Computed values

When Sc4IrCuAl2 (R-3m) (+0.5% biaxial strain in the (0001) plane) is calculated with SevenNet-0 (machine-learned potential), the E_strain is 0.364 meV per atom and the avg. in-plane stress (+ = tension) is 0.634 GPa.
We ran MACE-MPA-0 (machine-learned potential) on Cu2InGaO4 (P-3m1, No. 164) (ε_[1-100] = -2.4%, uniaxial) and found that its E_strain is 2.966 meV per atom and its σ (uniaxial, tension positive) is -2.989 GPa.